At the r2SCAN+rVV10//rev-vdW-DF2 level, the reaction HCHO* → HCO* + H* on Rh(111) precovered with 1.9 (Cp) per nm² (1.57 nm² cell) (remark: not checked against measurements; the slab's lower magnetic state isn't used) shows a reaction energy with each species adsorbed separately of -0.60 eV.